Calculated properties

Crystal & Space group & System & Functional & Remark & Result & expt. \\
\hline
CeCu6Si2 & P4/mmm & - & r2SCAN & - & largest atomic moment 0.80 μB; magnetisation 0.00 T; size of the spin polarisation at Fermi level 0.00 %; lead of parallel spins over the best other order -5 meV per magnetic atom & - \\
Gd24Ga7AlO48 & Cm & (111) surface & r2SCAN & may be polar & surface energy 1.3 J/m² & - \\
LuRu & Pm-3m & (111) surface & r2SCAN & - & work function 3.7 eV & - \\
Sc3Cd2In & P-3m1 & - & r2SCAN+rVV10 & the magnetic order is undecided & magnetic moment 0.0 μB per atom & - \\
Hf3AsN & Cmcm & - & r2SCAN & - & volume 16 Å³ per atom & - \\
ZrTc2 & P6_3/mmc & (10-11) surface & PBEsol & - & work function 3.6 eV & - \\
NaSmCoWO6 & P21 & - & r2SCAN+U+rVV10 & - & density 7.32 g/cm³; energy above competing phases -17 meV/atom & - \\
Pd6Au5Bi & Immm & (123) surface & RPBE & - & surface energy 0.7 J/m² & - \\
CdZn4S5 & I-4 & - & r2SCAN+rVV10 & - & density 4.36 g/cm³; energy above competing phases 6 meV/atom; cohesive energy 3.27 eV/atom & - \\
Hf2Cr2C3 & C2/m & - & r2SCAN & - & largest atomic moment 1.23 μB; magnetisation 0.00 T; size of the spin polarisation at Fermi level 0.00 %; lead of parallel spins over the best other order -30 meV per magnetic atom & - \\
CaTe3 & P-42_1m & (100) surface & r2SCAN & - & surface energy 0.1 J/m² & - \\
Mg3Au6In & P2_1/m & - & r2SCAN & - & magnetic moment 0.0 μB per atom & - \\
Ni3S8 & R-3 & (01-12) surface & r2SCAN+rVV10 & - & work function 5.7 eV & - \\
Co5Os11 & P4/mmm & - & r2SCAN & - & volume 13 Å³ per atom & - \\
LiScSb & P4/nmm & (111) surface & RPBE & - & adsorption energy of O by RPBE -2.318 eV & - \\
Sm11Y5O24 & P1 & - & r2SCAN & - & volume 16 Å³ per atom & - \\
Zn2TaN3 & Cmc2_1 & - & r2SCAN+rVV10 & - & formation energy -0.7 eV per atom & - \\
zinc silicate phase II & - & - & HSE06 & - & theoretical band gap 4.7 eV & Zn2SiO4 (willemite, R-3): band gap 5.4 eV \\
Mg14ZrCd & P-6m2 & - & r2SCAN & - & volume 22 Å³ per atom & - \\
PtSi15C16 & Cm & - & r2SCAN & - & volume 11 Å³ per atom & - \\
MgAl2S4 & Pnma & (211) surface & r2SCAN+rVV10 & - & surface energy 0.8 J/m² & - \\
Pb2SiS6 & Ibam & - & G0W0 from r2SCAN & - & theoretical band gap by G0W0 1.88 eV & - \\
Th2Se5 & Pbcn & Mo_Th & the study of a defect (r2SCAN, against HSE06's band edges) & - & defect's formation energy in mid-gap, under the growth that favours it 2.75 eV & - \\
Sc2MnNi3 & P6_3/mmc & (10-10) surface & r2SCAN & - & work function 3.5 eV & - \\
TiRh4In3 & Im-3m & - & r2SCAN, from the Fermi surface & - & mean plasma frequency 3.82 eV & - \\
Hf2RuOs & Fm-3m & (111) surface & r2SCAN+rVV10 & - & work function 3.8 eV & - \\
BaAg2Te2 & Pnma & (210) surface & r2SCAN+rVV10 & - & ionization energy 4.7 eV & - \\
U2RuC2 & I4/mmm & - & r2SCAN & - & shear modulus 51 GPa; Young's modulus 140 GPa & - \\
Sc5SiSe4 & I4/m & - & r2SCAN & - & magnetic moment 0.0 μB per atom & - \\
scandium oxide & R-3c & N_i & r2SCAN, against HSE06's band edges & - & defect's donor level, below the conduction-band bottom 3.83 eV; defect's acceptor level, above the valence-band top 2.70 eV; defect's deepest level, from the nearer band edge 2.70 eV & - \\
ZrTi3 & P63/mmc & - & r2SCAN & - & shear modulus 46 GPa; Young's modulus 120 GPa & - \\
Sn3WO6 & C2/c & (001) surface & band alignment in G0W0 (on r2SCAN's bands) & - & ionisation energy by G0W0 6.99 eV; electron affinity by G0W0 at the most stable face 3.78 eV & - \\